According to r2SCAN+D4, Na$_{2}$LaBiSe$_{2}$S$_{2}$ [P2/m, #10] (remark: doubtful: it includes the strain energy of another functional's geometry) has a mixing enthalpy with respect to P2/m Na$_{2}$LaBiS$_{4}$ and P2/m Na$_{2}$LaBiSe$_{4}$ of 21.25 meV/atom.
According to LDA, Ti$_{3}$Ru$_{2}$Ga [P4/mmm, #123] has a volume of 14.2 Å3/atom.